transition-state theory on r²SCAN+rVV10 gives H2 adsorbed on methylated amorphous SiO2 (a model of SiOCH), with 2.8 Si-CH3 and 1.4 OH per nm², carrying the product of O-H* + Mo(NMe2)4 → O-Mo(NMe2)3* + HNMe2 (1.45 nm² periodic slab, gas held at 10 Pa) (remark: not checked against measurements; a bond of the adsorbed molecule is much longer than in the gas; one patch of a glass that a learned potential made; the slab may have a lower form) a log10 θ$_{eq}$ of the intact molecule at 250 °C, neglecting reactions of -9.1.
transition-state theory on r²SCAN+rVV10 gives the reaction O-H* + Mo(NtBu)2(NMe2)2 → O-Mo(NtBu)2(NMe2)* + HNMe2 (Mo(NtBu)2(NMe2)2 = bis(tert-butylimido)bis(dimethylamido)molybdenum) on amorphous HfO$_{2}$ with 6.7 OH per 100 Å² of surface (2.39 nm² periodic slab, gas held at 10 Pa) (remark: this method missed its lab check on sticking probabilities; one patch of a glass that a learned potential made) a log10 of the net rate per site in s⁻¹ at 150 °C, ignoring competing reactions of 4.2, a log10 of the net rate per site in s⁻¹ at 250 °C, ignoring competing reactions of 4.1, a log10 of the net rate per site in s⁻¹ at 350 °C, ignoring competing reactions of 4.0 and a log10 of the net rate per site in s⁻¹ at 450 °C, ignoring competing reactions of 3.4.
transition-state theory on r²SCAN+rVV10 gives the reaction NiCp2 → Ni(C5H5)* + C5H5* (NiCp2 = bis(cyclopentadienyl)nickel) at a full inhibitor layer of aniline (bound by aniline → C6H6N* + ½ H2; 1.9 per nm²), less one molecule per cell, on bare Ru(0001) (1.57 nm² cell, gas at 10 Pa) (remark: not checked against measurements; a higher saddle may lie on the way; from a constrained structure, not a true saddle; with estimated vibrations) an Arrhenius E$_{a}$ of the reaction from the adsorbed state at 250 °C of 0.26 eV, a log10 of the prefactor of the reaction from the adsorbed state in s⁻¹ at 250 °C of 13.7, a log10(k/s⁻¹) from the adsorbed state at 250 °C of 11.2, a lg(k$_{rev}$/s⁻¹), T = 250 °C of 3.8 and a log10 of the reaction probability per impingement at T = 250 °C of 0.0.
transition-state theory on optB88-vdW//r²SCAN+rVV10 predicts that Mo(C6H6)2 adsorbed on a full inhibitor layer of butanethiol (bound by BuSH → C4H9S* + ½ H2; 6.1 per nm²) on bare (110) face of tungsten (cell footprint 1.48 nm²) (remark: not checked against measurements; a structure isn't fully relaxed; with estimated vibrations) has an Arrhenius activation energy for molecular desorption (250 °C) of 0.64 eV, a log10 k$_{des}$ (k$_{des}$ in s⁻¹) for desorption of the intact molecule at 150 °C of 8.8, a log10 k$_{des}$ (k$_{des}$ in s⁻¹) for desorption of the intact molecule at 250 °C of 10.3 and a log10 k$_{des}$ (k$_{des}$ in s⁻¹) for desorption of the intact molecule at 350 °C of 11.3.
rev-vdW-DF2//r²SCAN+rVV10 predicts that the reaction [C2H4S2]H* + Ru(EtCp)2 → [C2H4S2]Ru(EtCp)* + EtCpH (Ru(EtCp)2 = bis(ethylcyclopentadienyl)ruthenium) at a full inhibitor layer of 1,2-ethanedithiol (bound by ethanedithiol + NH2* → C2H5S2* + NH3; 3.4 per nm²) on amorphous Si3N4 with 4.3 NH2 and 4.3 NH per nm² (1.16 nm² cell) (remark: not checked against measurements; its edge-sharing tetrahedra may be unusually reactive; one patch of a glass that a learned potential made; the reference layer relaxed to a lower form; the slab has a lower form) has an energy of the transition state with respect to the separated reactants of 0.93 eV, an adsorbed-product state energy with respect to the isolated reactants of -0.11 eV and a reaction energy to the fully separated products, referenced to the separated reactants of 0.47 eV.
transition-state theory on r²SCAN+rVV10 predicts that H2 adsorbed on a full inhibitor layer of trimethoxy(phenyl)silane (bound by SiPh(OMe)3 → SiC8H11O2* + CH3O*; 1.1 per nm²) on bare TiN(100) slab (1.78 nm² periodic slab, gas held at 10 Pa) (remark: this method missed its lab check on layers' densities and losses) has a log10 θ$_{eq}$ of the intact molecule at 250 °C, neglecting reactions of -8.7.
optB88-vdW//r²SCAN+rVV10 predicts that the reaction MoCl5 → MoCl4* + Cl* at a full inhibitor layer of butanethiol (bound by BuSH + OH* → C4H9S* + H2O; 3.8 per nm²), less one molecule per cell, on amorphous RuO$_{2}$ film on Ru(0001) bearing 3.8 OH/nm² (model of the native oxide on Ru) (cell footprint 1.57 nm²) (remark: not checked against measurements; from a constrained structure, not a true saddle; its electronic state is in doubt; one patch of a glass that a learned potential made; the reference layer relaxed to a lower form; the top may be a constrained point on the way into the layer) has an energy of the transition state with respect to the separated reactants of -0.93 eV and a ΔE‡ shift of the TS level by the inhibitor (inhibited − uninhibited, best site on each) of 1.06 eV.
transition-state theory on rev-vdW-DF2//r²SCAN+rVV10 gives the reaction [C2H3O2]* + MoCl5 → Cl* + [C2H3O2]MoCl4 at a full inhibitor layer of acetic acid (bound by AcOH + OH* → C2H3O2* + H2O; 3.4 per nm²) on amorphous WO$_{3}$, OH coverage 4.1 nm⁻² (native WOx model) (1.46 nm² periodic slab, gas held at 10 Pa) (remark: not checked against measurements; from a constrained structure, not a true saddle; one patch of a glass that a learned potential made; with estimated vibrations) a log10(k/s⁻¹) from the adsorbed state at 400 °C of -1.2.
r²SCAN+rVV10 gives the reaction ZnEt2 → C4H9Zn* + H* (by C-H scission; ZnEt2 = diethylzinc) at a full inhibitor layer of butanethiol (bound by BuSH → C4H9S* + ½ H2; 5.9 per nm²), less one molecule per cell, on bare (110) face of molybdenum (cell footprint 1.54 nm²) (remark: other bonds change too) a transition-state C–H distance (reacting atoms) of 1.34 Å, a transition-state H–Mo distance (reacting atoms) of 2.09 Å and a transition-state C–Mo distance (reacting atoms) of 2.23 Å.
transition-state theory on rev-vdW-DF2//r²SCAN+rVV10 gives RuO4 adsorbed on hydroxylated hexagonal La$_{2}$O$_{3}$(0001) slab with a surface OH concentration of 10.0 nm⁻² (cell footprint 1.20 nm²) (remark: not checked against measurements; an electron probably moves on adsorption; its electronic state is in doubt; the slab has a lower form; the surface has many forms, and lower ones may exist) an Arrhenius activation energy for molecular desorption (250 °C) of 0.72 eV, a log10 k$_{des}$ (k$_{des}$ in s⁻¹) for desorption of the intact molecule at 150 °C of 7.6, a log10 k$_{des}$ (k$_{des}$ in s⁻¹) for desorption of the intact molecule at 250 °C of 9.3, a log10 k$_{des}$ (k$_{des}$ in s⁻¹) for desorption of the intact molecule at 350 °C of 10.4 and a log10 k$_{des}$ (k$_{des}$ in s⁻¹) for desorption of the intact molecule at 450 °C of 11.1.
transition-state theory on r²SCAN+rVV10 predicts that the reaction HfCl4 → HfCl3* + Cl* at a full inhibitor layer of ethanol (bound by EtOH → C2H5O* + ½ H2; 4.7 per nm²) on bare (111) face of copper (1.48 nm² periodic slab, gas held at 10 Pa) (remark: not checked against measurements; an inhibitor lifts off the surface, over an unknown barrier; from a constrained structure, not a true saddle; includes a rearrangement of the surface; the inhibitors move aside, over an unknown barrier; the top may be a constrained point on the way into the layer; with estimated vibrations) has a log10 of the net rate per site in s⁻¹ at 150 °C, ignoring competing reactions of 0.5, a log10 of the net rate per site in s⁻¹ at 250 °C, ignoring competing reactions of 0.5 and a log10 of the net rate per site in s⁻¹ at 350 °C, ignoring competing reactions of 0.5.
optB88-vdW//r²SCAN+rVV10 gives H2 adsorbed on Cu2O(100) with 5.6 bridging OH per nm² (a model of copper's native oxide), carrying the product of O-H* + Ru(acac)2(CO)2 → O-Ru(acac)(CO)2* + Hacac (cell footprint 1.43 nm²) (remark: not checked against measurements; the precursor's own reaction is doubtful; the reference surface relaxed to a lower form) an energy of molecular adsorption, with negative values meaning bound of -0.52 eV.
r²SCAN+rVV10 predicts that MoO2Cl2 adsorbed on Co(0001) surface with a full monolayer of hydrogen adsorbed at fcc sites (cell footprint 0.84 nm²) has a shortest O–Co distance between the molecule and the surface (O in the molecule, Co in the surface) of 3.32 Å and a Q$_{Bader}$(adsorbate) of -0.06 e.
transition-state theory on optB88-vdW//r²SCAN+rVV10 gives the reaction C3H9OSi* + H* → C3H10OSi at a full inhibitor layer of (dimethylamino)trimethylsilane (bound by SiMe3(NMe2) + H* → SiC3H9* + C2H7N; 2.8 per nm²) on hydroxylated (0001) face of hexagonal wurtzite ZnO with OH in bridging positions at 5.6 groups per nm² (cell footprint 1.44 nm²) (remark: r2SCAN+rVV10 missed its lab check on layers' densities and losses; the polar slab has an unscreened field; the saddle may be that of another motion) an Arrhenius activation energy of the forward reaction at 250 °C of 1.41 eV, a log10 of the first-order rate constant of the forward reaction in s⁻¹ at 250 °C of -0.3 and a lg(k$_{rev}$/s⁻¹), T = 250 °C of 9.4.
transition-state theory on optB88-vdW//r²SCAN+rVV10 predicts that the reaction MoOCl(μ-O)* + H2 → MoHO(μ-O)* + HCl on Si(100)-(2×1), with one H on each dimer atom, carrying the product of Si-H* + MoO2Cl2 → Si-MoO2Cl* + HCl (with one of its O inserted into a bond of the surface) (1.18 nm² periodic slab, gas held at 10 Pa) (remark: not checked against measurements; a barrierless path may exist; a lower path may exist; a spin crossing wasn't calculated; a structure isn't fully relaxed; the precursor's own reaction is doubtful) has a log10 of the net rate per site in s⁻¹ at 150 °C, ignoring competing reactions of -14.5, a log10 of the net rate per site in s⁻¹ at 250 °C, ignoring competing reactions of -10.7, a log10 of the net rate per site in s⁻¹ at 350 °C, ignoring competing reactions of -8.2 and a log10 of the net rate per site in s⁻¹ at 450 °C, ignoring competing reactions of -6.4.
rev-vdW-DF2//r²SCAN+rVV10 predicts that the reaction O-H* + MoCl5 → O-MoCl4* + HCl at a full inhibitor layer of butanal (bound by butanal + H* → C4H9O*; 3.0 per nm²), less one molecule per cell, on hydroxylated monoclinic ZrO$_{2}$ ($\bar{1}$11) surface with a bridging OH density of 4.5 nm⁻² (cell footprint 1.33 nm²) (remark: not checked against measurements) has an energy of the transition state with respect to the separated reactants of -0.71 eV, an activation barrier from the adsorbed state of 0.61 eV, a ΔE‡ shift of the TS level by the inhibitor (inhibited − uninhibited, best site on each) of 0.99 eV, an adsorbed-product state energy with respect to the isolated reactants of -1.56 eV and a reaction energy to the fully separated products, referenced to the separated reactants of -1.28 eV.
transition-state theory on optB88-vdW//r²SCAN+rVV10 gives RuO4 adsorbed on clean CoSi$_{2}$(111) terminated by a Si-Co-Si trilayer (1.10 nm² periodic slab, gas held at 10 Pa) (remark: not checked against measurements) a log10 θ$_{eq}$ of the intact molecule at 250 °C, neglecting reactions of 0.0.
r²SCAN+rVV10 predicts that the reaction MoCl5 → MoCl4* + Cl* at a full inhibitor layer of butanethiol (bound by BuSH → C4H9S* + H*; 4.4 per nm²) on clean (010) surface of orthorhombic NiSi (Pnma, b < a and b < c) (cell footprint 1.13 nm²) (remark: not checked against measurements; the slab has a lower form) has an energy of the transition state with respect to the separated reactants of -0.12 eV.
r²SCAN+rVV10 predicts that the reaction Ge-H* + MoOCl4 → Ge-(MoOCl4·H)* on Si$_{0.5}$Ge$_{0.5}$(100) with Si–Ge dimers each carrying OH on the Si and H on the Ge, the OH alternating sides along the row (cell footprint 1.22 nm²) (remark: not checked against measurements; one random arrangement of the alloy) has an adsorbed-product state energy with respect to the isolated reactants of -0.67 eV.
optB88-vdW//r²SCAN+rVV10 predicts that the reaction O-H* + Hf(NEtMe)4 → O-Hf(NEtMe)3* + HNEtMe (Hf(NEtMe)4 = tetrakis(ethylmethylamido)hafnium) on 4H-SiC(0001), with one OH on each top Si atom (1.80 nm² cell) (remark: not checked against measurements; on the hexagonally stacked one of this polytype's two terraces) has a reaction energy to the fully separated products, referenced to the separated reactants of -1.53 eV and an annealed-surface reaction energy, separated reactants to separated products of -1.94 eV.